Q: What does PBE0 give for ordered CdS0.75Te0.25 in Cm?
A: The onset of strong absorption (10 per μm) is 3.606 eV, the reflectance at 589 nm is 16.91 %, the refractive index at 589 nm is 2.395, the extinction coefficient at 589 nm is 0.064, the refractive index at 193 nm is 2.674 and the extinction coefficient at 193 nm is 1.335.

Task: estimate the optB88-vdW result for Zr4Ti3N7 in P-1.
Answer: density of states within about 0.4 eV of the Fermi level 0.388 states/eV per atom